First-principles data

crystal & symmetry & functional & calculated band gap [eV] \\
\hline
Hf$_3$ZrN & No. 221 & vdW-DF-C09 & 0.00 \\